First-principles data

Within r2SCAN+rVV10, w-Al0.67Sc0.33N:B with B at 16.7% of cation sites ((0001) epitaxial film, +3% biaxial strain, alloy modeled by one Al24Sc16B8N48 SQS) (remark: not checked against measurements) is found to have a √(C33^D/ρ) of 8.14 km s⁻¹.
Within HSE06 hybrid DFT, wurtzite Al0.67Sc0.33N with Be on 2.08% of the cation sites and O on 2.08% of the anion sites (zero stress, one Al31Sc16BeN47O special quasirandom structure (SQS)) is found to have a √(C33^D/ρ) of 8.81 km s⁻¹.
wz-AlN:B,Y with 12.5% B and 12.5% Y as percentages of all cation sites (zero stress, one Al36B6Y6N48 special quasirandom structure (SQS)) was studied in DFT (PBEsol), where its √(C33^D/ρ) equals 8.15 km s⁻¹.
wz-GaN:Be,Sn with 25% Be and 25% Sn as percentages of all cation sites (zero stress, one Ga24Be12Sn12N48 special quasirandom structure (SQS)) was studied in r2SCAN+rVV10 (remark: not checked against measurements), where its √(C33^D/ρ) equals 7.60 km s⁻¹.
wurtzite AlN with Mg on 4.17% of the cation sites and Ge on 4.17% of the cation sites (stress-free, one quasi-random Al44Mg2Ge2N48 cell) was studied in r2SCAN+rVV10, where its √(C33^D/ρ) equals 10.89 km s⁻¹.
wz-AlN:Mg,Si with 16.7% Mg and 16.7% Si as percentages of all cation sites ((0001) epitaxial film, +2% biaxial strain, alloy modeled by one Al32Mg8Si8N48 SQS) was studied in r2SCAN+rVV10 (remark: not checked against measurements), where its √(C33^D/ρ) equals 10.29 km s⁻¹.
Within DFT (PBEsol), wz-Al0.75Sc0.25N:Zn,Zr with 8.33% Zn and 8.33% Zr as percentages of all cation sites (zero stress, one Al28Sc12Zr4Zn4N48 special quasirandom structure (SQS)) is found to have a √(C33^D/ρ) of 7.90 km s⁻¹.
w-GaN:Gd with Gd at 16.7% of cation sites (zero stress, one Ga40Gd8N48 special quasirandom structure (SQS)) was studied in DFT-LDA (remark: not checked against measurements), where its √(C33^D/ρ) equals 6.68 km s⁻¹.
wurtzite GaN with Mg on 8.33% of the cation sites and Si on 8.33% of the cation sites ((0001) film at -2% biaxial strain, one quasi-random Ga40Mg4Si4N48 cell) was studied in DFT-LDA (remark: not checked against measurements), where its √(C33^D/ρ) equals 8.53 km s⁻¹.
Within r2SCAN meta-GGA, wurtzite AlN with Sc on 33.3% of the cation sites, with the dopants confined to every second basal plane (stress-free, Al32Sc16N48 cell) is found to have a √(C33^D/ρ) of 9.09 km s⁻¹.
wz-GaN:Zn,Hf with 8.33% Zn and 8.33% Hf as percentages of all cation sites (zero stress, one Ga40Zn4Hf4N48 special quasirandom structure (SQS)) was studied in r2SCAN+rVV10 (remark: not checked against measurements), where its √(C33^D/ρ) equals 7.28 km s⁻¹.
wurtzite Al0.75Sc0.25N with B on 8.33% of the cation sites ((0001) film at +2% biaxial strain, one quasi-random Al32Sc12B4N48 cell) was studied in r2SCAN+rVV10 (remark: not checked against measurements), where its √(C33^D/ρ) equals 9.04 km s⁻¹.
wurtzite AlN with O on 6.25% of the anion sites and compensating vacancies on 2.08% of the cation sites ((0001) film at -1% biaxial strain, Al47N45O3 cell) was studied in DFT (PBEsol) (remark: not checked against measurements), where its √(C33^D/ρ) equals 10.85 km s⁻¹.
wurtzite AlN with B on 16.7% of the cation sites and Gd on 16.7% of the cation sites (stress-free, one quasi-random Al32B8Gd8N48 cell) was studied in DFT-LDA, where its √(C33^D/ρ) equals 8.29 km s⁻¹.
Within HSE06 hybrid DFT, w-ZnO:Ca with Ca at 4.17% of cation sites (zero stress, one Zn46Ca2O48 special quasirandom structure (SQS)) (remark: not checked against measurements) is found to have a √(C33^D/ρ) of 6.36 km s⁻¹.
w-Al0.75Sc0.25N:Ga with Ga at 16.7% of cation sites ((0001) epitaxial film, +2% biaxial strain, alloy modeled by one Al28Sc12Ga8N48 SQS) was studied in DFT-LDA (remark: not checked against measurements), where its √(C33^D/ρ) equals 8.29 km s⁻¹.
w-ZnO:Be with Be at 41.7% of cation sites (zero stress, one Zn28Be20O48 special quasirandom structure (SQS)) was studied in DFT-LDA (remark: not checked against measurements), where its √(C33^D/ρ) equals 7.69 km s⁻¹.
Within r2SCAN+rVV10, w-GaN:Fe with Fe at 25% of cation sites (zero stress, one Ga36Fe12N48 special quasirandom structure (SQS)) (remark: not checked against measurements; the gap is narrow, which makes responses unsure; an electronic state is unsure) is found to have a √(C33^D/ρ) of 7.87 km s⁻¹.
wz-AlN:Ca,Zr with 8.33% Ca and 8.33% Zr as percentages of all cation sites ((0001) epitaxial film, +3% biaxial strain, alloy modeled by one Al40Ca4Zr4N48 SQS) was studied in r2SCAN+rVV10 (remark: not checked against measurements), where its √(C33^D/ρ) equals 9.04 km s⁻¹.
Within DFT (PBEsol), wz-Al0.75Sc0.25N:Zn,Hf with 2.08% Zn and 2.08% Hf as percentages of all cation sites (zero stress, one Al34Sc12HfZnN48 special quasirandom structure (SQS)) is found to have a √(C33^D/ρ) of 8.63 km s⁻¹.
Within r2SCAN+rVV10, wz-Al0.75Sc0.25N:Ca,Si with 2.08% Ca and 2.08% Si as percentages of all cation sites (zero stress, one Al34Sc12SiCaN48 special quasirandom structure (SQS)) is found to have a √(C33^D/ρ) of 9.37 km s⁻¹.
wurtzite Al0.75Sc0.25N:Si with 6.25% cation-site substitution and 2.08% of cation sites vacant for charge compensation ((0001) epitaxial film, +2% biaxial strain, alloy modeled by one Al32Sc12Si3N48 SQS) was studied in DFT-LDA (remark: not checked against measurements), where its √(C33^D/ρ) equals 8.58 km s⁻¹.
Within HSE06 hybrid DFT, wurtzite AlN with Ga on 8.33% of the cation sites and Gd on 8.33% of the cation sites (stress-free, one quasi-random Al40Ga4Gd4N48 cell) is found to have a √(C33^D/ρ) of 9.29 km s⁻¹.
wz-AlN:Zn,Hf with 16.7% Zn and 16.7% Hf as percentages of all cation sites ((0001) epitaxial film, -3% biaxial strain, alloy modeled by one Al32Zn8Hf8N48 SQS) was studied in DFT (PBEsol) (remark: not checked against measurements), where its √(C33^D/ρ) equals 7.78 km s⁻¹.
w-Al0.67Sc0.33N:La with La at 16.7% of cation sites ((0001) epitaxial film, +1% biaxial strain, alloy modeled by one Al24Sc16La8N48 SQS) was studied in r2SCAN+rVV10 (remark: not checked against measurements), where its √(C33^D/ρ) equals 7.32 km s⁻¹.
Within DFT (PBEsol), wz-AlN:Mg,Hf with 16.7% Mg and 16.7% Hf as percentages of all cation sites ((0001) epitaxial film, -2% biaxial strain, alloy modeled by one Al32Mg8Hf8N48 SQS) (remark: not checked against measurements) is found to have a √(C33^D/ρ) of 7.77 km s⁻¹.
wurtzite AlN with In on 16.7% of the cation sites, with the dopants confined to every second basal plane (stress-free, Al40In8N48 cell) was studied in r2SCAN meta-GGA, where its √(C33^D/ρ) equals 9.64 km s⁻¹.
Within DFT-LDA, wz-AlN:Ga,Y with 12.5% Ga and 12.5% Y as percentages of all cation sites (zero stress, one Al36Ga6Y6N48 special quasirandom structure (SQS)) is found to have a √(C33^D/ρ) of 9.00 km s⁻¹.
Li-substituted wurtzite Zn0.67Mg0.33O, 8.33% on cation sites, with 4.17% of O sites vacant to compensate (zero stress, one Zn28Mg16Li4O46 special quasirandom structure (SQS)) was studied in r2SCAN meta-GGA (remark: not checked against measurements), where its √(C33^D/ρ) equals 6.61 km s⁻¹.
Within r2SCAN+rVV10, w-GaN:Lu with Lu at 8.33% of cation sites (zero stress, one Ga44Lu4N48 special quasirandom structure (SQS)) (remark: not checked against measurements) is found to have a √(C33^D/ρ) of 7.33 km s⁻¹.
Within DFT-LDA, wz-AlN:Zn,Si with 8.33% Zn and 8.33% Si as percentages of all cation sites ((0001) epitaxial film, +1% biaxial strain, alloy modeled by one Al40Zn4Si4N48 SQS) (remark: not checked against measurements) is found to have a √(C33^D/ρ) of 10.26 km s⁻¹.
w-ZnO:Mg with Mg at 50% of cation sites ((0001) epitaxial film, 0% biaxial strain, alloy modeled by one Zn24Mg24O48 SQS) was studied in DFT (PBEsol) (remark: not checked against measurements), where its √(C33^D/ρ) equals 6.91 km s⁻¹.